Relaxed structures from a DFT study of these cases:
- an O vacancy with added N near the interface of amorphous ZrO2 on amorphous SiO2
- an O vacancy near the interface of amorphous ZrO2 on amorphous SiO2

They can include metastable forms and reference structures, such as a clean host or a free molecule. Learned potentials proposed many of the starting structures, and made any amorphous part.

A periodic cell (NO149Si35Zr40, charge +3), relaxed in r2SCAN:
225
Lattice="11 0 0 0 11 0 0 0 24.5741" pbc="T T T"
O 5.213 10.216 0.03
Si 7.996 2.345 0.227
O 7.049 3.714 0.253
Zr 3.212 10.724 0.262
O 0.649 8.635 0.382
O 1.214 3.236 0.539
Zr 4.342 7.572 0.891
O 7.026 1.219 0.966
O 9.32 2.781 1.087
Zr 10.713 4.696 1.088
O 8.845 5.769 1.129
Zr 10.734 10.256 1.208
O 1.523 0.251 1.347
O 6.266 8.009 1.282
O 9.005 8.667 1.418
Zr 7.239 10.01 1.524
O 3.908 0.811 1.925
O 3.266 9.167 2.024
O 9.077 0.131 2.063
Zr 2.225 2.135 2.082
O 0.604 6.002 2.345
O 4.184 3.285 2.404
O 3.463 6.638 2.493
Zr 5.675 1.892 2.61
Zr 7.829 4.931 2.658
O 5.788 10.702 2.943
O 7.403 2.969 3.011
O 0.246 9.096 2.952
O 0.277 1.709 3.087
Zr 9.287 1.915 3.144
O 9.767 4.212 3.176
Zr 1.782 7.707 3.267
O 1.766 3.704 3.391
O 5.919 5.394 3.427
O 7.612 9.209 3.416
Zr 9.407 8.308 3.495
Zr 3.848 4.914 3.61
Zr 3.701 10.442 3.602
O 8.263 6.544 3.893
O 2.697 1.139 4.134
Zr 0.31 5.104 4.352
O 8.283 0.628 4.508
O 5.539 1.596 4.58
O 10.96 7.191 4.6
O 2.208 6.012 4.659
O 2.816 8.772 4.653
Zr 6.703 10.254 4.895
Zr 1.107 2.11 5.036
Zr 6.598 6.327 5.226
O 9.897 2.435 5.309
O 3.832 3.774 5.345
O 4.656 10.336 5.408
O 6.169 8.322 5.515
O 9.283 9.046 5.476
O 0.264 0.237 5.606
O 4.567 6.299 5.635
O 7.263 4.498 5.738
O 1.184 3.942 5.888
O 10.009 5.349 6.005
Zr 4.351 1.918 6.158
Zr 9.3 0.476 6.259
Zr 4.261 8.382 6.353
Zr 8.853 3.797 6.533
Zr 10.035 7.443 6.457
Zr 2.821 5.207 6.601
O 2.247 1.531 6.789
O 7.39 10.745 6.808
O 8.043 6.908 7.021
O 0.486 8.52 7.289
Zr 1.246 10.639 7.265
O 5.824 2.636 7.368
O 8.572 1.951 7.595
O 2.799 9.44 7.561
O 4.638 0.538 7.751
O 1.127 5.836 7.787
O 3.446 6.868 7.803
O 3.403 3.756 7.967
O 10.374 10.853 8.039
O 5.14 8.811 8.165
Zr 6.662 0.892 8.325
O 0.074 2.915 8.526
O 8.868 4.423 8.53
Zr 1.721 7.681 8.733
O 5.955 5.622 8.841
Zr 7.917 6.344 8.888
Zr 2.079 2.483 8.954
Zr 5.27 3.704 9.126
O 1.875 0.415 9.166
O 9.911 6.794 9.191
Zr 0.044 4.841 9.286
Zr 3.903 10.389 9.264
Zr 4.95 7.41 9.622
O 8.38 0.323 9.679
Zr 8.964 2.517 9.682
O 6.933 2.619 9.726
O 7.049 7.857 9.826
O 5.895 10.743 9.826
O 3.195 8.491 9.921
O 3.99 2.111 9.96
O 0.543 8.998 10.009
Zr 10.348 10.679 10.061
O 1.619 3.936 10.33
O 1.106 6.4 10.399
O 3.837 5.931 10.776
O 9.865 3.998 10.864
N 4.464 4.645 10.858
O 10.376 1.47 10.996
Zr 7.223 9.685 10.989
Zr 10.454 7.582 11.084
O 9.281 9.292 11.116
O 5.22 8.655 11.354
O 3.789 10.816 11.486
O 8.774 6.573 11.752
O 3.784 4.011 11.907
Zr 3.997 1.888 11.97
Zr 2.095 5.385 12.049
Si 4.209 9.489 12.333
O 7.337 0.001 12.381
O 2.134 1.902 12.564
O 8.23 2.436 12.646
Zr 10.146 2.833 12.619
O 0.579 6.92 12.717
O 5.643 1.902 13.033
O 7.199 8.242 13.026
O 2.918 8.782 13.004
Si 7.15 1.36 13.231
Si 8.274 7.02 13.217
O 0.717 4.24 13.415
O 3.084 6.137 13.591
O 5.176 9.864 13.601
Si 1.559 1.38 13.992
O 10.982 1.683 13.995
O 9.528 7.715 13.997
O 7.66 5.845 14.139
O 1.801 10.813 14.076
Si 0.076 7.311 14.23
Si 6.167 8.745 14.242
Si 2.241 9.325 14.393
O 9.501 4.111 14.608
O 5.313 7.417 14.567
Si 4.208 6.217 14.74
O 7.494 1.022 14.771
O 4.914 4.754 14.824
O 0.899 8.544 14.778
Si 0.094 4.508 14.932
O 2.499 2.092 15.092
O 0.249 6.074 15.23
Si 8.188 4.862 15.321
O 7.115 9.435 15.353
O 3.247 9.244 15.635
O 7.062 3.842 15.851
Si 7.7 10.884 15.885
Si 5.448 3.905 16.104
O 4.822 2.416 16.208
O 3.54 6.463 16.2
O 0.485 3.739 16.262
O 9.245 10.875 16.387
Si 3.312 1.919 16.491
O 8.75 5.723 16.562
O 3.199 0.423 17.036
Si 3.422 9.842 17.125
O 6.874 0.262 17.215
O 0.358 1.255 17.167
Si 0.9 2.764 17.498
O 4.955 4.656 17.465
O 2.51 2.817 17.577
Si 4.316 6.15 17.59
O 4.917 9.623 17.618
Si 9.995 0.521 17.678
O 5.609 7.095 17.768
Si 8.952 5.707 18.174
O 2.504 9.054 18.186
Si 6.21 10.268 18.282
O 9.153 1.665 18.489
O 10.327 6.449 18.58
O 8.833 4.2 18.701
O 7.137 8.997 18.686
O 3.286 6.506 18.782
O 10.257 10.377 18.787
O 0.243 3.22 18.901
O 7.828 6.493 18.973
Si 6.604 7.492 18.969
Si 9.681 2.979 19.289
Si 2.657 7.913 19.331
O 5.904 0.106 19.62
O 1.201 7.659 19.89
Si 10.695 7.16 19.988
Si 9.784 10.065 20.305
O 5.929 7.309 20.425
O 9.802 8.453 20.427
O 3.586 8.428 20.579
O 8.319 10.643 20.694
Si 6.892 0.388 20.856
O 9.502 2.856 20.903
O 7.065 1.981 21.016
O 10.558 6.055 21.187
O 10.827 10.814 21.32
Si 4.683 7.561 21.406
Si 8.189 2.785 21.842
O 3.973 6.195 21.912
O 6.135 10.863 22.189
O 7.667 4.254 22.279
Si 0.37 0.305 22.747
O 0.957 1.835 22.749
Si 10.76 6.514 22.723
O 1.096 7.485 22.669
O 5.313 8.384 22.688
O 2.561 4.059 22.952
O 5.137 4.136 23.067
Si 3.825 5.095 23.101
O 1.668 10.268 23.114
O 9.477 7.362 23.206
O 8.406 2.006 23.273
Si 6.042 9.71 23.275
Si 6.623 4.591 23.473
Si 1.554 8.653 23.645
Si 1.942 2.748 23.672
O 10.953 5.334 23.823
O 6.695 6.133 23.871
O 10.37 0.048 23.972
O 7.48 9.387 23.974
O 3.11 8.632 24.114
O 3.051 1.733 24.308
O 3.81 5.917 24.496
Zr 8.087 7.405 24.538

A periodic cell (NO149Si35Zr40, charge +5), relaxed in HSE06:
225
Lattice="11 0 0 0 11 0 0 0 24.5741" pbc="T T T"
O 5.195 10.241 0.017
Si 7.998 2.35 0.243
O 7.058 3.726 0.306
Zr 3.207 10.714 0.274
O 0.641 8.645 0.362
O 1.212 3.239 0.556
Zr 4.345 7.56 0.891
O 7.033 1.222 0.989
O 9.322 2.798 1.099
Zr 10.725 4.72 1.054
O 8.875 5.788 1.119
Zr 10.749 10.255 1.19
O 6.25 8.04 1.283
O 1.539 0.238 1.399
O 8.992 8.684 1.391
Zr 7.236 9.998 1.504
O 3.907 0.809 1.955
O 3.272 9.15 2.035
O 9.113 0.146 2.058
Zr 2.237 2.141 2.063
O 0.646 5.982 2.337
O 4.21 3.271 2.437
O 3.482 6.61 2.509
Zr 5.699 1.885 2.596
Zr 7.849 4.899 2.596
O 0.249 9.053 2.916
O 5.795 10.694 2.943
O 7.434 2.956 3.025
O 0.325 1.731 3.12
Zr 9.321 1.911 3.122
O 9.781 4.222 3.159
Zr 1.789 7.685 3.241
O 1.821 3.695 3.42
O 5.944 5.347 3.433
Zr 9.408 8.287 3.434
O 7.634 9.221 3.395
Zr 3.855 4.895 3.625
Zr 3.722 10.431 3.576
O 8.255 6.523 3.849
O 2.791 1.146 4.245
Zr 0.323 5.102 4.316
O 8.323 0.623 4.505
O 10.976 7.181 4.546
O 5.615 1.579 4.569
O 2.851 8.754 4.633
O 2.211 6.005 4.669
Zr 6.736 10.253 4.865
Zr 1.148 2.138 5.034
Zr 6.603 6.324 5.153
O 9.917 2.447 5.301
O 3.828 3.731 5.407
O 9.307 9.035 5.406
O 4.672 10.352 5.396
O 6.142 8.31 5.461
O 0.302 0.27 5.632
O 4.561 6.28 5.594
O 1.178 3.963 5.895
O 7.256 4.583 5.881
Zr 4.33 1.788 6.042
O 10.029 5.377 5.966
Zr 9.332 0.52 6.23
Zr 4.236 8.358 6.254
Zr 10.06 7.478 6.38
Zr 8.891 3.836 6.501
Zr 2.81 5.192 6.577
O 2.254 1.573 6.835
O 7.433 10.758 6.784
O 8.122 6.968 7.04
O 5.812 2.614 7.319
O 0.472 8.528 7.305
Zr 1.26 10.678 7.282
O 2.795 9.431 7.53
O 8.597 1.985 7.564
O 4.674 0.546 7.738
O 3.462 6.866 7.781
O 1.153 5.838 7.857
O 3.4 3.854 8.082
O 5.155 8.807 8.086
O 10.422 10.919 8.06
Zr 6.711 0.848 8.308
O 8.944 4.43 8.504
O 0.154 2.94 8.605
Zr 1.715 7.697 8.721
Zr 7.966 6.331 8.846
Zr 5.332 3.634 8.922
O 5.986 5.572 8.895
Zr 2.111 2.502 8.981
O 2.013 0.444 9.158
Zr 3.927 10.341 9.173
O 9.915 6.745 9.303
Zr 0.088 4.863 9.354
Zr 4.995 7.424 9.462
O 8.385 0.369 9.625
Zr 9.005 2.524 9.63
O 6.951 2.637 9.655
O 7.048 7.839 9.755
O 5.915 10.673 9.79
O 3.233 8.446 9.87
O 4.077 2.247 9.983
O 0.521 9.018 10.013
Zr 10.281 10.679 10.064
O 1.668 3.975 10.449
O 1.129 6.428 10.469
O 9.868 3.989 10.874
O 3.921 5.826 10.873
O 10.347 1.472 10.97
Zr 7.168 9.599 11.028
N 4.452 4.71 11.062
Zr 10.442 7.608 11.1
O 9.22 9.277 11.081
O 5.21 8.531 11.318
O 3.812 10.723 11.421
O 8.802 6.605 11.823
Zr 4.106 1.693 11.909
O 3.93 4.076 11.971
Zr 1.885 5.394 12.195
O 7.303 0.006 12.317
Si 4.191 9.375 12.283
O 2.329 1.998 12.582
Zr 10.092 2.841 12.619
O 8.207 2.425 12.652
O 0.513 6.923 12.778
O 5.651 1.896 13.037
O 7.181 8.239 13.038
O 2.898 8.718 12.982
Si 7.157 1.327 13.229
Si 8.27 7.033 13.275
O 0.666 4.265 13.463
O 5.157 9.818 13.526
O 3.078 6.081 13.564
O 0.057 1.667 13.843
Si 1.636 1.408 13.942
O 1.914 10.84 13.931
O 9.485 7.751 14.088
O 7.641 5.847 14.163
Si 6.131 8.731 14.248
Si 0.029 7.359 14.301
Si 2.247 9.348 14.36
O 5.271 7.401 14.54
O 9.47 4.106 14.613
O 7.506 0.967 14.747
O 0.872 8.619 14.743
O 4.885 4.738 14.819
Si 4.185 6.197 14.751
Si 0.035 4.533 14.997
O 2.439 2.101 15.135
Si 8.15 4.847 15.343
O 0.233 6.101 15.262
O 7.066 9.426 15.354
O 3.227 9.269 15.612
O 7.019 3.831 15.851
Si 7.691 10.858 15.899
Si 5.407 3.895 16.118
O 4.771 2.415 16.223
O 3.496 6.451 16.186
O 0.446 3.749 16.294
O 9.232 10.857 16.399
Si 3.263 1.921 16.526
O 8.75 5.683 16.571
O 3.126 0.422 17.042
Si 3.394 9.85 17.12
O 6.867 0.266 17.21
O 0.317 1.27 17.172
Si 0.863 2.765 17.532
O 4.92 4.67 17.457
O 2.471 2.825 17.606
Si 4.25 6.146 17.598
O 4.896 9.676 17.584
Si 9.966 0.527 17.694
O 5.505 7.129 17.797
Si 8.912 5.704 18.192
O 2.503 9.024 18.164
Si 6.182 10.29 18.282
O 9.121 1.676 18.488
O 10.269 6.472 18.592
O 8.799 4.208 18.74
O 7.08 9.004 18.689
O 3.195 6.469 18.769
O 10.24 10.397 18.807
O 0.204 3.222 18.926
O 7.751 6.49 18.916
Si 6.545 7.503 18.967
Si 9.643 2.978 19.308
Si 2.618 7.896 19.325
O 5.892 0.141 19.611
O 1.153 7.702 19.873
Si 10.658 7.186 19.988
Si 9.764 10.081 20.321
O 5.918 7.307 20.44
O 9.763 8.469 20.441
O 3.562 8.387 20.568
O 8.305 10.674 20.699
Si 6.871 0.401 20.856
O 9.468 2.845 20.919
O 7.028 1.99 21.055
O 10.552 6.075 21.183
O 10.82 10.808 21.34
Si 4.665 7.547 21.407
Si 8.164 2.786 21.864
O 3.979 6.173 21.92
O 6.11 10.844 22.17
O 7.665 4.254 22.324
Si 0.389 0.312 22.745
Si 10.773 6.529 22.711
O 1.104 7.499 22.66
O 5.28 8.377 22.696
O 0.986 1.835 22.75
O 2.575 4.051 22.979
O 5.142 4.13 23.117
Si 3.833 5.089 23.115
O 1.69 10.278 23.127
O 9.486 7.359 23.212
O 8.389 2.009 23.296
Si 6.012 9.707 23.263
Si 6.623 4.592 23.51
Si 1.561 8.66 23.638
Si 1.947 2.748 23.687
O 10.978 5.353 23.816
O 6.698 6.13 23.922
O 10.406 0.072 23.985
O 7.45 9.381 23.971
O 3.104 8.636 24.147
O 3.03 1.739 24.38
O 3.814 5.927 24.501
Zr 8.09 7.418 24.508

A periodic cell (NO149Si35Zr40, charge +4, net moment 1 μB), relaxed in HSE06:
225
Lattice="11 0 0 0 11 0 0 0 24.5741" pbc="T T T"
O 5.199 10.242 0.012
Si 7.997 2.342 0.236
O 7.057 3.713 0.269
Zr 3.213 10.709 0.291
O 0.646 8.645 0.372
O 1.21 3.234 0.561
Zr 4.34 7.556 0.911
O 7.032 1.218 0.986
O 9.317 2.787 1.098
Zr 10.715 4.706 1.072
O 8.856 5.777 1.133
Zr 10.747 10.25 1.204
O 6.25 8.023 1.277
O 1.535 0.234 1.397
O 8.994 8.675 1.403
Zr 7.243 10 1.517
O 3.91 0.803 1.958
O 3.283 9.159 2.041
O 9.101 0.134 2.059
Zr 2.233 2.13 2.081
O 0.626 5.974 2.343
O 4.199 3.269 2.436
O 3.465 6.614 2.513
Zr 5.689 1.882 2.609
Zr 7.841 4.909 2.63
O 0.244 9.053 2.929
O 5.802 10.697 2.949
O 7.419 2.958 3.021
O 0.299 1.722 3.113
Zr 9.303 1.906 3.13
O 9.771 4.212 3.166
Zr 1.786 7.688 3.272
O 1.801 3.689 3.413
O 5.93 5.362 3.436
O 7.625 9.206 3.4
Zr 9.405 8.283 3.456
Zr 3.848 4.891 3.629
Zr 3.717 10.433 3.598
O 8.25 6.524 3.867
O 2.744 1.137 4.204
Zr 0.318 5.095 4.325
O 8.309 0.615 4.504
O 5.567 1.587 4.574
O 10.971 7.176 4.562
O 2.837 8.758 4.644
O 2.205 6.001 4.667
Zr 6.728 10.237 4.878
Zr 1.123 2.121 5.036
Zr 6.591 6.322 5.183
O 9.899 2.439 5.303
O 3.82 3.75 5.39
O 9.293 9.016 5.422
O 4.675 10.332 5.397
O 6.154 8.308 5.493
O 0.278 0.263 5.632
O 4.561 6.289 5.616
O 7.253 4.551 5.825
O 1.171 3.95 5.887
O 10.017 5.365 5.965
Zr 4.326 1.838 6.089
Zr 9.311 0.516 6.244
Zr 4.248 8.364 6.312
Zr 10.049 7.456 6.404
Zr 8.873 3.828 6.507
Zr 2.798 5.202 6.59
O 2.246 1.556 6.813
O 7.412 10.761 6.786
O 8.095 6.943 7.035
O 5.774 2.624 7.348
O 0.466 8.524 7.299
Zr 1.246 10.659 7.281
O 2.788 9.435 7.542
O 8.567 1.981 7.561
O 4.652 0.528 7.736
O 1.12 5.842 7.822
O 3.429 6.87 7.777
O 3.379 3.828 8.042
O 10.393 10.897 8.048
O 5.131 8.785 8.136
Zr 6.674 0.874 8.305
O 8.902 4.432 8.497
O 0.099 2.931 8.561
Zr 1.71 7.691 8.723
O 5.967 5.586 8.883
Zr 7.935 6.336 8.861
Zr 2.078 2.494 8.961
Zr 5.277 3.664 9.008
O 1.951 0.434 9.151
Zr 3.916 10.353 9.214
Zr 0.055 4.855 9.322
O 9.895 6.751 9.283
O 8.375 0.365 9.631
Zr 8.979 2.521 9.63
Zr 4.962 7.405 9.568
O 6.925 2.644 9.658
O 7.03 7.827 9.804
O 5.909 10.7 9.783
O 3.205 8.466 9.891
O 4.018 2.198 9.957
O 0.52 9.014 10.001
Zr 10.293 10.679 10.057
O 1.619 3.944 10.382
O 1.114 6.413 10.43
O 9.835 3.99 10.844
O 3.869 5.873 10.796
O 10.342 1.473 10.972
N 4.465 4.685 10.961
Zr 7.185 9.641 10.999
Zr 10.455 7.6 11.099
O 9.232 9.277 11.066
O 5.209 8.621 11.334
O 3.818 10.806 11.452
O 8.822 6.596 11.827
Zr 4.043 1.843 11.944
O 3.844 4.052 11.934
Zr 2.001 5.39 12.105
O 7.337 0.01 12.322
Si 4.217 9.476 12.318
O 2.243 1.934 12.629
O 8.197 2.438 12.637
Zr 10.088 2.851 12.594
O 0.573 6.945 12.745
O 5.641 1.877 13.029
O 7.214 8.263 13.027
O 2.943 8.794 13.028
Si 7.152 1.335 13.22
Si 8.305 7.063 13.272
O 0.677 4.27 13.389
O 3.08 6.127 13.557
O 5.204 9.877 13.556
O 10.992 1.748 13.932
O 1.595 10.752 13.884
Si 1.543 1.341 13.974
O 9.55 7.779 14.047
O 7.67 5.904 14.191
Si 6.167 8.757 14.234
Si 0.083 7.322 14.272
Si 2.214 9.373 14.38
O 5.287 7.441 14.523
O 9.462 4.112 14.576
O 7.511 0.981 14.745
Si 4.197 6.238 14.719
O 4.893 4.775 14.8
Si 0.047 4.497 14.919
O 0.976 8.483 14.854
O 2.46 1.871 15.171
O 0.215 6.054 15.23
Si 8.17 4.864 15.334
O 7.113 9.425 15.352
O 3.213 9.506 15.615
O 7.025 3.853 15.828
Si 7.709 10.869 15.889
Si 5.413 3.919 16.083
O 4.776 2.439 16.179
O 0.45 3.698 16.215
O 3.537 6.515 16.169
O 9.249 10.87 16.398
Si 3.298 1.911 16.558
O 8.766 5.666 16.589
O 6.873 0.253 17.203
O 0.355 1.253 17.186
Si 3.422 9.907 17.17
O 3.252 0.492 17.284
O 4.914 4.673 17.431
Si 0.873 2.773 17.487
O 2.477 2.886 17.552
Si 4.287 6.167 17.571
O 4.925 9.613 17.588
Si 9.993 0.52 17.693
O 5.58 7.096 17.78
Si 8.935 5.688 18.203
O 2.51 9.041 18.165
Si 6.205 10.264 18.274
O 9.146 1.667 18.486
O 10.305 6.435 18.603
O 7.118 8.991 18.69
O 8.793 4.195 18.758
O 3.245 6.497 18.751
O 10.261 10.386 18.805
O 0.211 3.245 18.879
O 7.804 6.494 18.958
Si 6.583 7.49 18.971
Si 9.664 2.973 19.3
Si 2.643 7.905 19.316
O 5.913 0.111 19.607
O 1.186 7.672 19.872
Si 10.688 7.164 19.994
Si 9.79 10.067 20.321
O 5.923 7.3 20.431
O 9.801 8.456 20.437
O 3.578 8.401 20.564
O 8.327 10.648 20.698
Si 6.894 0.381 20.849
O 9.505 2.827 20.913
O 7.064 1.97 21.033
O 10.569 6.066 21.199
O 10.838 10.802 21.343
Si 4.674 7.551 21.402
Si 8.193 2.767 21.852
O 3.974 6.185 21.921
O 6.135 10.843 22.172
O 7.683 4.236 22.294
Si 10.775 6.527 22.728
O 1.108 7.495 22.673
O 5.291 8.383 22.685
Si 0.4 0.305 22.753
O 0.995 1.83 22.758
O 2.584 4.05 22.99
O 5.155 4.135 23.076
Si 3.844 5.091 23.112
O 1.7 10.271 23.132
O 9.489 7.364 23.22
O 8.404 1.997 23.289
Si 6.022 9.707 23.267
Si 6.64 4.583 23.478
Si 1.952 2.745 23.7
Si 1.567 8.657 23.65
O 10.97 5.351 23.832
O 6.726 6.123 23.877
O 10.412 0.06 23.988
O 7.456 9.376 23.98
O 3.11 8.626 24.155
O 3.035 1.734 24.385
O 3.844 5.919 24.503
Zr 8.089 7.41 24.52

A periodic cell (NO149Si35Zr40, charge +3), relaxed in HSE06:
225
Lattice="11 0 0 0 11 0 0 0 24.5741" pbc="T T T"
O 5.197 10.242 0.01
Si 7.979 2.346 0.235
O 7.043 3.718 0.246
Zr 3.212 10.714 0.306
O 0.637 8.654 0.378
O 1.191 3.234 0.56
Zr 4.332 7.575 0.918
O 7.018 1.225 0.983
O 9.293 2.792 1.104
Zr 10.699 4.697 1.087
O 8.832 5.778 1.145
Zr 10.733 10.255 1.212
O 6.244 8.02 1.268
O 1.517 0.239 1.376
O 8.992 8.678 1.405
Zr 7.241 10.018 1.526
O 3.917 0.802 1.954
O 3.298 9.19 2.045
O 9.076 0.132 2.059
Zr 2.223 2.117 2.092
O 0.601 5.971 2.343
O 4.173 3.275 2.407
O 3.44 6.646 2.507
Zr 5.665 1.891 2.643
Zr 7.827 4.915 2.652
O 0.226 9.063 2.936
O 7.391 2.961 3.034
O 5.831 10.73 2.971
O 0.253 1.731 3.096
Zr 9.272 1.907 3.142
O 9.754 4.209 3.175
Zr 1.775 7.713 3.301
O 1.781 3.696 3.391
O 5.906 5.374 3.429
O 7.609 9.177 3.39
Zr 9.396 8.27 3.462
Zr 3.818 4.901 3.585
Zr 3.723 10.453 3.624
O 8.239 6.518 3.88
O 2.639 1.104 4.113
Zr 0.316 5.089 4.328
O 8.288 0.611 4.514
O 5.412 1.62 4.593
O 10.959 7.173 4.567
O 2.197 6.011 4.661
O 2.802 8.781 4.652
Zr 6.747 10.182 4.903
Zr 1.092 2.099 5.028
Zr 6.577 6.299 5.204
O 9.883 2.436 5.311
O 3.831 3.83 5.337
O 9.266 8.997 5.425
O 4.718 10.24 5.371
O 0.254 0.251 5.627
O 4.557 6.325 5.635
O 6.214 8.273 5.551
O 7.266 4.513 5.774
O 1.185 3.935 5.866
O 10.023 5.351 5.975
Zr 4.336 2.015 6.214
Zr 9.298 0.513 6.263
Zr 4.28 8.369 6.349
Zr 10.044 7.44 6.418
Zr 8.868 3.822 6.527
Zr 2.803 5.223 6.588
O 2.246 1.537 6.777
O 7.414 10.754 6.802
O 8.098 6.905 7.039
O 0.471 8.512 7.291
Zr 1.248 10.644 7.268
O 5.835 2.648 7.385
O 2.794 9.435 7.545
O 8.572 1.972 7.58
O 4.651 0.535 7.721
O 1.121 5.837 7.799
O 3.426 6.861 7.795
O 3.418 3.73 7.925
O 10.387 10.874 8.039
O 5.129 8.789 8.161
Zr 6.662 0.893 8.309
O 0.09 2.929 8.525
O 8.88 4.426 8.512
Zr 1.721 7.685 8.727
Zr 2.085 2.491 8.939
O 5.963 5.621 8.854
Zr 7.924 6.34 8.88
O 1.915 0.428 9.134
Zr 5.275 3.709 9.137
Zr 3.915 10.376 9.229
Zr 0.05 4.843 9.299
O 9.898 6.752 9.264
O 8.375 0.327 9.643
Zr 8.968 2.515 9.649
Zr 4.953 7.404 9.627
O 6.942 2.618 9.707
O 7.042 7.837 9.826
O 5.902 10.723 9.787
O 3.992 2.131 9.948
O 3.203 8.491 9.901
O 0.531 9.005 9.994
Zr 10.316 10.671 10.049
O 1.622 3.94 10.315
O 1.115 6.406 10.404
O 9.85 3.98 10.839
N 4.44 4.638 10.833
O 3.86 5.923 10.78
O 10.352 1.462 10.975
Zr 7.214 9.675 10.968
Zr 10.47 7.588 11.093
O 9.26 9.277 11.074
O 5.227 8.655 11.348
O 3.815 10.822 11.463
O 8.833 6.587 11.822
O 3.777 4.013 11.88
Zr 4.013 1.893 11.955
Zr 2.098 5.39 12.041
O 7.349 0.004 12.334
Si 4.233 9.508 12.33
O 2.201 1.888 12.634
O 8.219 2.431 12.64
Zr 10.115 2.839 12.588
O 0.602 6.95 12.723
O 5.647 1.884 13.01
O 7.235 8.264 13.03
O 2.962 8.816 13.041
Si 7.152 1.341 13.211
Si 8.324 7.064 13.266
O 0.69 4.255 13.363
O 3.088 6.139 13.565
O 5.219 9.889 13.577
O 1.53 10.721 13.916
Si 1.52 1.312 13.989
O 10.977 1.748 13.972
O 9.579 7.773 14.033
O 7.69 5.911 14.196
Si 0.112 7.302 14.248
Si 6.186 8.76 14.227
Si 2.215 9.365 14.389
O 5.305 7.447 14.526
O 9.472 4.105 14.577
O 7.499 0.991 14.747
Si 4.21 6.246 14.711
O 4.907 4.783 14.801
Si 0.067 4.48 14.886
O 1.013 8.435 14.875
O 2.472 1.823 15.173
O 0.223 6.034 15.211
Si 8.189 4.865 15.332
O 7.129 9.424 15.355
O 3.215 9.534 15.623
O 7.038 3.859 15.832
Si 7.708 10.874 15.881
Si 5.425 3.922 16.077
O 4.784 2.443 16.17
O 0.469 3.691 16.196
O 3.559 6.525 16.17
O 9.248 10.88 16.396
Si 3.312 1.904 16.555
O 8.774 5.668 16.595
O 6.871 0.246 17.203
O 0.363 1.25 17.186
Si 3.43 9.912 17.177
O 3.288 0.499 17.314
O 4.921 4.668 17.43
Si 0.881 2.774 17.471
O 2.485 2.884 17.542
Si 4.305 6.166 17.566
O 4.929 9.592 17.6
Si 9.997 0.523 17.688
O 5.608 7.081 17.782
Si 8.948 5.69 18.206
O 2.508 9.048 18.168
Si 6.209 10.255 18.274
O 9.153 1.67 18.484
O 10.322 6.43 18.61
O 3.264 6.504 18.747
O 7.126 8.987 18.7
O 8.8 4.197 18.763
O 10.264 10.389 18.802
O 0.218 3.248 18.865
O 7.828 6.5 18.976
Si 6.597 7.484 18.98
Si 9.674 2.975 19.297
Si 2.653 7.907 19.313
O 5.918 0.105 19.607
O 1.202 7.659 19.879
Si 10.7 7.16 20.002
Si 9.798 10.07 20.319
O 5.925 7.29 20.435
O 9.819 8.459 20.434
O 3.589 8.409 20.557
O 8.331 10.641 20.696
Si 6.9 0.377 20.848
O 9.515 2.824 20.911
O 7.076 1.966 21.022
O 10.568 6.069 21.21
O 10.839 10.812 21.34
Si 4.675 7.554 21.404
Si 8.199 2.766 21.849
O 3.959 6.198 21.925
O 6.14 10.846 22.172
O 7.681 4.235 22.274
Si 10.763 6.532 22.743
O 1.099 7.498 22.684
O 5.291 8.392 22.68
Si 0.396 0.308 22.759
O 0.99 1.833 22.76
O 2.58 4.056 23.001
O 5.152 4.148 23.052
Si 3.84 5.099 23.117
O 1.693 10.271 23.128
O 9.479 7.375 23.224
O 8.402 2.001 23.288
Si 6.025 9.711 23.271
Si 6.639 4.59 23.459
Si 1.944 2.749 23.71
Si 1.558 8.664 23.658
O 10.95 5.353 23.843
O 6.733 6.13 23.846
O 10.401 0.058 23.985
O 7.456 9.382 23.982
O 3.102 8.631 24.158
O 3.031 1.737 24.385
O 3.856 5.924 24.509
Zr 8.08 7.413 24.533
